Calculated properties

- MgZnO2 (P4/mmm), (110) surface, 8.4 Å film: PBE (remark: doubtful: it includes the strain energy of another functional's geometry) specific surface energy 0.6 J/m^2
- trigonal Zn2NCl (P3m1, no. 156), 2D slab, 4 layers thick: PBEsol+D3 (remark: doubtful) vacuum work function 3.1 eV
- rhombohedral Be3ZnSSe3 (R3m, no. 160): MACE-MPA-0+D3(BJ) (machine-learned potential) Hill-averaged shear modulus GH 44.59 GPa, polycrystalline Young's modulus (Hill) 114.4 GPa, C11 157.2 GPa, C12 56.23 GPa, C13 48.77 GPa, C33 168.2 GPa
- Pd3Ru (Imm2): PBEsol ΔHf 0.2 eV atom⁻¹
- B6C3SeS2, neutral selenium-on-sulfur antisite (Se_S) in a sheet, calculated in a cell of 36 atoms: HSE06 (remark: doubtful) ionization energy 5.1 eV
- trigonal Sn2Pb3Si3 (P3m1, no. 156), phosphorus-for-silicon substitution (P_Si) (site 1 of 3), dopant: P, 16.7%: PBE density of states N(E) averaged over approximately EF ± 0.4 eV 0.220 states/eV per atom
- cubic gallium antimonide (Pa-3, no. 205): PET-OMat-S (machine-learned potential) ΔHf 0.0 eV atom⁻¹ [experiment: GaSb (F-43m): formation enthalpy = -41.8 kJ/mol (298 K)]
- trigonal ScAl2N3(0001) surface (P-3m1, no. 164), 12.7 Å thin film: PBEsol EA 1.4 eV
- hexagonal lithium bismuthide(0001) surface (P6_3/mmc, no. 194), 17.0 Å thin film: HSE06+D3(BJ) EA 2.2 eV
- LiCoF4 (P21/c), (010) surface, 7.2 Å film: PBE (remark: not the ground state) mean nearest-neighbour distance 1.857 Å, film thickness t from the outermost nuclear positions 6.585 Å, smallest interatomic separation 1.785 Å
- monoclinic SnPtSSe3 (Pm, no. 6), 2D slab, 4 layers thick: PBEsol (remark: doubtful: the gap is so narrow that the bands may be inverted) effective mass of electrons 0.60 m0
- tetragonal ordered Sc0.5Al0.5N(110) surface (P4/mmm, no. 123), 12.8 Å thin film: PBE ionization energy 3.5 eV
- tetragonal Fe2CoNi(100) surface (I-4m2, no. 119), 3.5 Å thin film: MEAM (force field) specific surface energy 2.2 J/m^2
- orthorhombic CoNiGeSi(010) surface (Pmc2_1, no. 26), 17.3 Å thin film: PBEsol density of states N(E) averaged over approximately EF ± 0.2 eV 0.367 states/eV per atom
- rhombohedral Li2NbBiO6(11-20) surface (R-3, no. 148), 5.2 Å thin film: PBEsol theoretical Eg 1.2 eV
- rhombohedral rubidium hexafluoroantimonate(11-20) surface (R-3, no. 148), 3.9 Å thin film: LDA (remark: doubtful: it includes the strain energy of another functional's geometry) specific surface energy 0.2 J/m^2